First-principles data

When Pb2Sn2MgCdSe6 in C2 is calculated with PET-OMat-S (machine-learned potential), the ω_max(Γ) of the simulation cell is 182.1 cm⁻¹ and the ΔH_mix relative to PbSnCdSe3 (Imm2) and PbSnMgSe3 (Imm2) is -1.168 meV atom⁻¹.

When the (11-20) surface of Pt2AuCu in P63/mmc (6.9 Å film) is calculated with HSEsol (remark: doubtful), the N(E) within ~0.2 eV of EF is 0.276 states/eV per atom.

We ran r2SCAN meta-GGA on Y2Pt3AuGa4 in P-4m2 and found that its N(E) within ~0.4 eV of EF is 0.492 states/eV per atom.

When the (100) surface of NbSn2 in I4/mmm (9.1 Å film) is calculated with HSE06 hybrid DFT, the workfunction is 4.39 eV.

We ran r2SCAN+SOC on Y6Al2N in Fm-3m and found that its N(E) within ~0.2 eV of EF is 0.789 states/eV per atom.

When Sr2Ga6Al7Si in P1 (far pair) is calculated with PET-MAD-S 1.6 (machine-learned potential), the pair interaction energy (negative = attractive) is -0.060 eV.

When Cu substituting for Rh (site 1 of 2) in Ca2Rh4NiB4 in Fmmm (1 in 12) is calculated with HSE06 hybrid DFT, the N(E) within ~0.4 eV of EF is 0.141 states/eV per atom.

When a neutral Ge vacancy (VGe) (site 2 of 2) in ZrGe5N8 in I-4 (28 atoms/cell) is calculated with vdW-DF-cx (remark: doubtful: the cell, or its vacuum, may be too small for this result), the net magnetic moment of the simulation cell (spin only) is 2 μB and the max. atomic spin moment ms is 0.471 μB.

When the (11-20) facet of TaMo2CN2 in P-6m2 (film thickness 4.3 Å) is calculated with DFT (PBEsol), the N(E) within ~0.2 eV of EF is 0.680 states/eV per atom.

When Fe at the Mo position (Fe_Mo) (next to 2 Mo and 6 V) in V3Mo4 in R-3 (site fraction 1/16) is calculated with r2SCAN meta-GGA, the lattice constant a is 11.45 angstrom, the cell length c is 5.300 angstrom, the average bond length at the dopant site (8 nearest neighbors) is 2.628 angstrom and the per-atom volume change ΔV/V0 is -1.208 %.

When B5PAs3Sb in R3m is calculated with DFT (PBEsol), the second-order elastic constant C13 is 41.41 GPa, the second-order elastic constant C33 is 332.7 GPa, the second-order elastic constant C44 is 109.0 GPa, the ν_VRH is 0.157, the Vickers hardness (empirical model) is 18.17 GPa and the polycrystalline longitudinal sound velocity is 7.597 km/s.

We ran r2SCAN+D3(BJ) on TaNb2Mo2Si10 in Fmmm and found that its mean atomic volume is 13.9 Å^3/atom.

We ran DFT (PBEsol) on a neutral V-on-Cr antisite (next to 2 Cr and 6 V) in V3Cr5 in Im-3m (32-atom cell) and found that its N(E) within ~0.4 eV of EF is 0.803 states/eV per atom.

We ran HSE06 hybrid DFT on Cu at the vanadium position (Cu_V) in B2 VRu in Pm-3m (doped with 25% copper) and found that its N(E) within ~0.4 eV of EF is 0.619 states/eV per atom.

When Te at the Br position (TeBr) in a sheet of ScBr3 (site fraction 1/24) is calculated with DFT (PBEsol), the energy of substitution is 2.80 eV.

We ran HSE06 hybrid DFT on the (010) facet of Ga3Al2P4Sb in Imm2 (film thickness 7.9 Å) and found that its electron affinity (EA) is 3.96 eV.